Formula	System	Functional	Remark	Bader net atomic charge (NAC) of Ti [e]	Total Bader charge of the ligands [e]	Δz(Ti), outward positive [Å]	Minimum Ti-surface bond length [Å]	Number of remaining Ti–surface bonds
adsorbate-free rutile-type TiO2(110)	top Ti atom (originally bonded to 5 O) carrying 1 acac (the surface has 1 H on its O atoms), 1.15 nm^2 surface supercell	r2SCAN+rVV10	sensitive to the slab's thickness	2.38	-0.53	0.24	1.93	5